DFT results

Formula	Space group	System	Method	Remark	Specific surface energy [J/m^2]
UMn4P2	P4_2/mnm, #136	(100) slab, 10.4 Å thick	r2SCAN	doubtful: the cells may be in different spin or electronic states, so their differences needn't come from the stated change	2.52
Mg2GeSiO6	P21/c	(010) surface, 10.1 Å film	PBEsol+D3(BJ)	doubtful: it includes the strain energy of another functional's geometry	2.16